Simulation summary

harmonic transition-state theory on rev-vdW-DF2 predicts that HCOOH* → COOH* + H* on Mo(110) already carrying 5.3 × 10¹⁴ I adatoms/cm² (1.12 nm² cell) (remark: this method missed its lab check on clean surfaces' barriers; the barrier may be too high, as the path starts above the reactants' lowest state; the layer rearranges into a higher form than its reference, and a lower one may exist) has a log10 of the forward rate coefficient in s⁻¹ at 200 °C of 10.7, a log10 of the forward rate coefficient in s⁻¹ at 300 °C of 11.2, a log10 of the forward rate coefficient in s⁻¹ at 400 °C of 11.6 and a log10 of the reverse rate coefficient in s⁻¹ per surface site at 300 °C, for unit coverages of the reacting species of 5.0.
harmonic transition-state theory on optB88-vdW//rev-vdW-DF2 gives the reaction Rh(CH2CHCHCH2)(Cp)* + O* → Rh(Cp)* + CH2CHCH(CH2)O* on Rh(100) (remark: the same calculation in rev-vdW-DF2 missed its lab check on barriers; an adsorbate's ring lies on the surface, and has nearly left its metal; the saddle is only one stage's, and another may be higher; a lower path, on which other bonds change too, may exist; DFT didn't follow the whole path) a log10 of the forward rate constant in s⁻¹ at 200 °C, per site at unit coverages of -14.5, a log10 of the forward rate constant in s⁻¹ at 300 °C, per site at unit coverages of -10.0 and a log10 of the forward rate constant in s⁻¹ at 400 °C, per site at unit coverages of -6.8.
harmonic transition-state theory on rev-vdW-DF2 predicts that the adsorbed-state dissociation Ti(CH3CH(CH2)O)* → Ti* + CH3CH(CH2)O* on Ti5Si3(0001) terminated by both Si and Ti (remark: this method missed its lab check on barriers; the barrier may be too low, as DFT didn't follow the whole path) has a log10 of the forward rate coefficient in s⁻¹ at 200 °C of -1.5, a log10 of the forward rate coefficient in s⁻¹ at 300 °C of 1.0 and a log10 of the forward rate coefficient in s⁻¹ at 400 °C of 2.7.
harmonic transition-state theory on optB88-vdW//rev-vdW-DF2 gives the reaction of adsorbed NH3 with adsorbed fluorine to form adsorbed NH2 and adsorbed HF on Al/Cu-terminated η2-CuAl(001), with cell axes ordered b < c < a (remark: the same calculation in rev-vdW-DF2 missed its lab check on barriers; a lower minimum lies just before the saddle) a log10 of the forward rate constant in s⁻¹ at 200 °C, per site at unit coverages of -6.0, a log10 of the forward rate constant in s⁻¹ at 300 °C, per site at unit coverages of -2.8 and a log10 of the forward rate constant in s⁻¹ at 400 °C, per site at unit coverages of -0.6.
harmonic transition-state theory on optB88-vdW//rev-vdW-DF2 gives CH2OH(ads) → CH2(ads) + OH(ads) on Mo/Si-terminated t-MoSi2(110) (remark: the same calculation in rev-vdW-DF2 missed its lab check on barriers) a log10 of the forward rate coefficient in s⁻¹ at 200 °C of 9.4, a log10 of the forward rate coefficient in s⁻¹ at 300 °C of 10.1, a log10 of the forward rate coefficient in s⁻¹ at 400 °C of 10.6 and a log10 of the reverse rate coefficient in s⁻¹ per surface site at 300 °C, for unit coverages of the reacting species of -1.3.
harmonic transition-state theory on r2SCAN+rVV10//rev-vdW-DF2 gives the reaction Ru(Me-amd)2(CO)2* → Ru(Me-amd)2(CO)* + CO* on Ru(0001) (Me-amd: N,N'-dimethylacetamidinate) (remark: the same calculation in rev-vdW-DF2 missed its lab check on barriers; the barrier may be far too high, as the path may not begin at the reactant's lowest pose) a log10 of the forward rate coefficient in s⁻¹ at 200 °C of 9.3, a log10 of the forward rate coefficient in s⁻¹ at 300 °C of 9.9, a log10 of the forward rate coefficient in s⁻¹ at 400 °C of 10.3 and a log10 of the reverse rate coefficient in s⁻¹ per surface site at 300 °C, for unit coverages of the reacting species of 7.5.
harmonic transition-state theory on RPBE//rev-vdW-DF2 predicts that Si3H8* → SiH3SiH2SiH2* + H* on I-precovered, Si-terminated Mo3Si(110) (5.9 I/nm²) (1.35 nm² cell) (remark: it may split as it lands; the barrier may be far too high, as the top wasn't joined to the reactant; getting through the layer probably has a higher barrier; no saddle, as the path falls straight to the products; the reactant is unbound in this method, so this means little) has a log10 of the forward rate coefficient in s⁻¹ at 200 °C of -6.0, a log10 of the forward rate coefficient in s⁻¹ at 300 °C of -3.0 and a log10 of the forward rate coefficient in s⁻¹ at 400 °C of -0.9.
harmonic transition-state theory on RPBE//rev-vdW-DF2 predicts that the reaction Al(CH3CH(CH2)CH3)Br2* → AlBr2* + CH3CH(CH2)CH3* on Al-terminated D023-ZrAl3(110) has a log10 of the forward rate coefficient in s⁻¹ at 200 °C of 7.8, a log10 of the forward rate coefficient in s⁻¹ at 300 °C of 8.6, a log10 of the forward rate coefficient in s⁻¹ at 400 °C of 9.1, a log10 of the reverse rate coefficient in s⁻¹ per surface site at 300 °C, for unit coverages of the reacting species of 8.4 and a log10 of the probability of reaction per surface impingement from the gas at 300 °C of -1.3.
harmonic transition-state theory on optB88-vdW//rev-vdW-DF2 gives the reaction AlH(Cp)* → AlH* + (Cp)* on Al/Cu-terminated θ-CuAl2(101) (remark: the same calculation in rev-vdW-DF2 missed its lab check on barriers; DFT didn't follow the whole path) a log10 of the forward rate coefficient in s⁻¹ at 200 °C of 4.8, a log10 of the forward rate coefficient in s⁻¹ at 300 °C of 6.0, a log10 of the forward rate coefficient in s⁻¹ at 400 °C of 6.9 and a log10 of the reverse rate coefficient in s⁻¹ per surface site at 300 °C, for unit coverages of the reacting species of 8.1.
harmonic transition-state theory on r2SCAN+rVV10//rev-vdW-DF2 gives the reaction Ni(CH2CHCH2)(Cp)* → Ni(cyclo[CCHCHCHCH])(CH2CHCH2)* + H* on Ni/Si-terminated NiSi(111) precovered with 1.9 (Cp) per nm² (1.54 nm² cell) (remark: the same calculation in rev-vdW-DF2 missed its lab check on clean surfaces' barriers; may be too fast, as any rise to the separated fragments isn't counted) a log10 of the forward rate coefficient in s⁻¹ at 200 °C of 1.7, a log10 of the forward rate coefficient in s⁻¹ at 300 °C of 3.8, a log10 of the forward rate coefficient in s⁻¹ at 400 °C of 5.3 and a log10 of the probability of reaction per impinging gas molecule at 300 °C, provided the layer does not block it of 0.0.
harmonic transition-state theory on optB88-vdW//rev-vdW-DF2 predicts that IrF6* → IrF5* + F* on Ir(211) precovered with 11.0 F/nm² (1.09 nm² cell) (remark: the same calculation in rev-vdW-DF2 missed its lab check on clean surfaces' barriers; the layer rearranges into a higher form than its reference, and a lower one may exist; the barrier may be too high, as the path starts above the reactants' lowest state; a lower path, on which other bonds change too, may exist; may be too fast, as any rise to the separated fragments isn't counted) has a log10 of the forward rate coefficient in s⁻¹ at 200 °C of 2.5, a log10 of the forward rate coefficient in s⁻¹ at 300 °C of 4.3 and a log10 of the forward rate coefficient in s⁻¹ at 400 °C of 5.6.
harmonic transition-state theory on r2SCAN+rVV10//rev-vdW-DF2 gives AlH(CH3)2* dissociation to AlH(CH3)* and CH3* on Al–Co-terminated CoAl(110) with an adlayer of 14.3 Al atoms nm⁻² (0.91 nm² cell) (remark: the same calculation in rev-vdW-DF2 missed its lab check on clean surfaces' barriers; it may split as it lands; the slab's lower magnetic state isn't used) a log10 of the forward rate coefficient in s⁻¹ at 200 °C of 11.2, a log10 of the forward rate coefficient in s⁻¹ at 300 °C of 11.5 and a log10 of the forward rate coefficient in s⁻¹ at 400 °C of 11.7.